With r²SCAN, we obtain for the 70° asymmetric grain boundary (10 -6 -4 1)/(8 -6 -2 -9) containing O solute atoms in close-packed hexagonal Ru (lowest-lying configuration found, 7.94 solute atoms nm⁻²) (remark: not checked against measurements; the solute changed the boundary's structure) a mean segregation energy per solute atom from the most favorable site in bulk Ru, negative if bound of -2.72 eV.